DFT results

Bi(NH<sub>2</sub>)<sub>2</sub>⁻ + NH<sub>2</sub> channel of dissociative attachment to Bi(NH<sub>2</sub>)<sub>3</sub> in the gas phase by PBE0-D3(BJ)//ωB97X-D3(BJ) (remark: not checked against measurements) -> E<sub>th</sub> (thermochemical, 0 K) 1.37 eV
the gas-phase ion-pair formation e⁻ + WCl5(NHMe) → WCl5⁻ + NHMe⁺ (rearranged) + e⁻ by PBE0-D3(BJ)//ωB97X-D3(BJ) (remark: not checked against measurements) -> E<sub>th</sub> (thermochemical, 0 K) 4.99 eV
gas-phase ion-pair formation e⁻ + Sn(NMe2)3 → Sn(NMe2)2⁺ + NMe2⁻ + e⁻ by r2SCAN-D4//ωB97X-D3(BJ) (remark: not checked against measurements) -> E<sub>th</sub> (thermochemical, 0 K) 7.32 eV
the gas-phase dissociative ionization e⁻ + BCl2(NHMe) → BCl(NHMe) + Cl⁺ + 2 e⁻ by r2SCAN-D4//ωB97X-D3(BJ) (remark: not checked against measurements) -> E<sub>th</sub> (thermochemical, 0 K) 18.07 eV
gas-phase dissociative electron attachment e⁻ + Zr(NH2)3(NMe2) → Zr(NH2)2(NMe2)⁻ + NH2 by B2GP-PLYP-D3(BJ)//ωB97X-D3(BJ) (remark: not checked against measurements) -> E<sub>th</sub> (thermochemical, 0 K) 4.04 eV
gas-phase ion-pair formation e⁻ + Mo(PhEt)(CO)2 → Mo(CO)2⁻ + PhEt⁺ + e⁻, PhEt: ethylbenzene by B2GP-PLYP-D3(BJ)//ωB97X-D3(BJ) (remark: not checked against measurements) -> E<sub>th</sub> (thermochemical, 0 K) 10.75 eV
gas-phase ion-pair formation e⁻ + AlH2(OMe) → AlH2⁺ + OCH3⁻ + e⁻ by PBE0-D3(BJ)//ωB97X-D3(BJ) (remark: not checked against measurements) -> E<sub>th</sub> (thermochemical, 0 K) 10.48 eV
Ru(CO)<sub>2</sub>(PH<sub>3</sub>)⁻ + CO⁺ ion-pair channel of gas-phase Ru(CO)<sub>3</sub>(PH<sub>3</sub>) under electron impact by ωB97M-V//ωB97X-D3(BJ) (remark: not checked against measurements) -> E<sub>th</sub> (thermochemical, 0 K) 14.80 eV
dipolar dissociation (DD) channel e⁻ + SnCl<sub>2</sub>(NH<sub>2</sub>)<sub>2</sub> → [NH<sub>2</sub>]⁻ + [SnCl<sub>2</sub>(NH<sub>2</sub>)]⁺ + e⁻ (gas phase) by PBE0-D3(BJ)//ωB97X-D3(BJ) (remark: not checked against measurements) -> E<sub>th</sub> (thermochemical, 0 K) 10.39 eV
the gas-phase dissociative ionization e⁻ + RuF5 → RuF4⁺ + F + 2 e⁻ by B2GP-PLYP-D3(BJ)//ωB97X-D3(BJ) (remark: not checked against measurements; a ground state's spin is unsure) -> E<sub>th</sub> (thermochemical, 0 K) 14.13 eV
gas-phase dissociative ionization e⁻ + FeCp(NH2) → FeCp⁺ + NH2 + 2 e⁻ by B2GP-PLYP-D3(BJ)//ωB97X-D3(BJ) (remark: not checked against measurements) -> E<sub>th</sub> (thermochemical, 0 K) 10.26 eV
gas-phase ion-pair formation e⁻ + Ru(allyl)I(CO)3 → RuI(CO)3⁻ + allyl⁺ + e⁻ by B2GP-PLYP-D3(BJ)//ωB97X-D3(BJ) (remark: not checked against measurements) -> E<sub>th</sub> (thermochemical, 0 K) 7.56 eV
gas-phase dissociative ionization e⁻ + BH(NMe3) → B(NMe3) + H⁺ + 2 e⁻ by r2SCAN-D4//ωB97X-D3(BJ) (remark: not checked against measurements; a ground state's spin is unsure) -> E<sub>th</sub> (thermochemical, 0 K) 17.06 eV
gas-phase dissociative ionization e⁻ + LaEtCl2 → LaCl2⁺ + C2H5 + 2 e⁻ by CCSD(T)//ωB97X-D3(BJ) (remark: not checked against measurements) -> E<sub>th</sub> (thermochemical, 0 K) 8.67 eV
dissociative ionization of gaseous CF<sub>3</sub>CN by electron impact to give rearranged CF<sub>3</sub>C⁺, neutral N and 2 outgoing electrons, parent molecule: trifluoroacetonitrile by ωB97M-V//ωB97X-D3(BJ) -> E<sub>th</sub> (thermochemical, 0 K) 17.60 eV
dissociative electron ionisation of an isolated GaH(PH<sub>3</sub>) molecule into GaH⁺, neutral PH<sub>3</sub> and 2 outgoing electrons by ωB97M-V//ωB97X-D3(BJ) (remark: not checked against measurements) -> E<sub>th</sub> (thermochemical, 0 K) 8.63 eV